Computed values

formula, symmetry, system, functional, remark, result
the aqueous cleavage of the Si-Si bond of SiH2(SiH3)-SiH3 (a cluster model of silicon) by OH⁻, -, "2 further explicit waters, etchant at 1 mol/L, associative path", DLPNO-CCSD(T)/CBS//B3LYP-D4 plus ωB97M-V/SMD solvation, this method missed its lab check; the change with temperature is unreliable, "log10 of the Eyring rate per bond in s⁻¹ (80 °C, 1 mol/L of etchant) 5.2"
rutile SnO2, "P42/mnm, No. 136", "cobalt atom occupying a tin lattice site, neutral, 1 unpaired electron", r2SCAN + T-matrix, not checked against measurements; leaves out scattering by the defect's spin or reorientation, "lowest resonant phonon-scattering frequency (sharp or broad, from the scattering phase shifts) 4.5 THz"